Calculations on CoNi$_2$Ge$_6$ (I4/mmm) (+0.5% equibiaxial strain in (001)) with DFT-PBE yield a DOS within ~0.2 eV of E$_F$ of 0.414 states/eV per atom, a strain energy of 0.307 meV/atom and an average of the two in-plane principal stresses (tension taken as positive) of 0.709 GPa.
Calculations on CuSnO$_2$ (P4mm) with LDA+U (remark: doubtful) yield a DOS within ~0.2 eV of E$_F$ of 0.427 states/eV per atom.
With DFT-PBEsol, we obtain for TaIrSi$_2$ (Pmn2$_1$) (+3% equibiaxial strain in (001)) a DOS within ~0.2 eV of E$_F$ of 0.454 states/eV per atom.
Calculations on K$_2$OsCl$_4$Br$_2$ (Imm2) (pressurized to 0.5 GPa) with DFT-PBEsol yield a DOS within ~0.2 eV of E$_F$ of 0.520 states/eV per atom, an electron spin polarization in an energy window around E$_F$ of -97.03 % and a largest local spin magnetic moment μ$_{spin}$ of 1.402 μ_B.
With DFT-PBEsol, we obtain for GeMoSi (P$\bar{6}$2m) (pressurized to 3 GPa) a DOS within ~0.2 eV of E$_F$ of 0.635 states/eV per atom.
Calculations on Cu$_2$ZnSnO$_4$ (P$\bar{3}$m1) (pressurized to 4 GPa) with DFT (LDA) yield a DOS within ~0.2 eV of E$_F$ of 0.458 states/eV per atom, an electron spin polarization in an energy window around E$_F$ of -27.61 % and a largest local spin magnetic moment μ$_{spin}$ of 0.144 μ_B.
Calculations on Pt$_5$NiGe$_3$Si (Amm2) (ε_[100] = -1%, uniaxial) with DFT-PBEsol yield a DOS within ~0.2 eV of E$_F$ of 0.414 states/eV per atom, a strain energy of 0.975 meV/atom and an axial stress under uniaxial loading (tensile positive) of -2.115 GPa.
Calculations on Tl$_2$OsCl$_3$Br$_3$ (Fmm2) with DFT-PBEsol yield a DOS within ~0.2 eV of E$_F$ of 0.495 states/eV per atom, an electron spin polarization in an energy window around E$_F$ of -94.25 % and a largest local spin magnetic moment μ$_{spin}$ of 1.246 μ_B.
Calculations on epsilon-Ti$_2$N (+1% equibiaxial strain in (001), other strain components zero) with DFT-PBE yield a DOS within ~0.2 eV of E$_F$ of 0.505 states/eV per atom, a strain energy of 3.546 meV/atom and an average of the two in-plane principal stresses (tension taken as positive) of 4.637 GPa.
With DFT (LDA), we obtain for TiSi (Cmmm) (+4.5% equibiaxial strain in (001), other strain components zero) a DOS within ~0.2 eV of E$_F$ of 0.622 states/eV per atom, a strain energy of 47.66 meV/atom and an average of the two in-plane principal stresses (tension taken as positive) of 11.27 GPa.
With DFT-PBE, we obtain for the niobium tungsten telluride NbWTe4 (P-6m2, hexagonal) (uniaxial strain ε = +3.6% along [1-100]) a DOS within ~0.2 eV of E$_F$ of 0.555 states/eV per atom.
Calculations on NbIr (Pmma) (on the lattice of WIr) with DFT (r2SCAN) yield a DOS within ~0.2 eV of E$_F$ of 0.854 states/eV per atom.
Calculations on NbSeTe (P6$_3$mc) with LDA (VWN) yield a DOS within ~0.2 eV of E$_F$ of 1.018 states/eV per atom.
With DFT-PBE, we obtain for Ru$_2$Co$_3$Ni$_3$ (P$\bar{4}$m2) a DOS within ~0.2 eV of E$_F$ of 1.299 states/eV per atom, an electron spin polarization in an energy window around E$_F$ of -17.68 % and a largest local spin magnetic moment μ$_{spin}$ of 1.694 μ_B.
Calculations on LaCo$_2$As$_2$ (I4/mmm) with DFT-PBEsol yield a DOS within ~0.2 eV of E$_F$ of 0.619 states/eV per atom, an electron spin polarization in an energy window around E$_F$ of 2.71 % and a largest local spin magnetic moment μ$_{spin}$ of 0.778 μ_B.
Calculations on SnSSe (R3m) with DFT (LDA) yield a DOS within ~0.2 eV of E$_F$ of 0.338 states/eV per atom and a mean Fermi velocity ⟨v$_F$⟩ of 5.881 10⁵ m/s.
With DFT (r2SCAN), we obtain for Ti2CuAl (P4/mmm) (+0.5% biaxial strain in the (001) plane) a DOS within ~0.2 eV of E$_F$ of 0.931 states/eV per atom.
Calculations on NbTiMoN$_3$ (Amm2) (-1.6% equibiaxial strain in (001)) with optB88-vdW yield a DOS within ~0.2 eV of E$_F$ of 0.161 states/eV per atom, a strain energy of 12.75 meV/atom and an average of the two in-plane principal stresses (tension taken as positive) of -12.38 GPa.
With DFT-PBE, we obtain for hcp Hf (P63/mmc) a DOS within ~0.2 eV of E$_F$ of 0.801 states/eV per atom and a mean Fermi velocity ⟨v$_F$⟩ of 3.595 10⁵ m/s.
With DFT-PBE, we obtain for PtIr3GeSi3 (Pm) (+2.4% uniaxial strain along [010]) a DOS within ~0.2 eV of E$_F$ of 0.318 states/eV per atom.
Calculations on GdAuIn (P$\bar{6}$2m) ([11$\bar{2}$0]–[0001] shear strain: +3%) with DFT-PBE (remark: doubtful) yield a DOS within ~0.2 eV of E$_F$ of 0.509 states/eV per atom and an electron spin polarization in an energy window around E$_F$ of -24.97 %.
Calculations on MnSTe (P$\bar{6}$m2) (cell parameters taken from ReSTe) with rev-vdW-DF2 yield a DOS within ~0.2 eV of E$_F$ of 0.720 states/eV per atom, an electron spin polarization in an energy window around E$_F$ of 21.89 % and a largest local spin magnetic moment μ$_{spin}$ of 2.077 μ_B.
Calculations on Ga$_2$NI (P$\bar{6}$m2) with vdW-DF yield a DOS within ~0.2 eV of E$_F$ of 0.206 states/eV per atom.
With DFT-PBEsol, we obtain for LaAlGe (I4$_1$md) (ε_[110] = +1.5%, uniaxial) a DOS within ~0.2 eV of E$_F$ of 0.244 states/eV per atom.